Calculations on bis(1-dimethylamino-2-propoxo)nickel adsorbed on α-cristobalite SiO2(101) with 4.9 single silanols per nm² (non-dissociative adsorption, θ = 0.61 nm⁻²) with rev-vdW-DF2//r²SCAN+rVV10 (remark: the same calculation in r2SCAN+rVV10 missed its lab check) yield an electronic adsorption energy ΔE_ads, exothermic negative of -1.66 eV.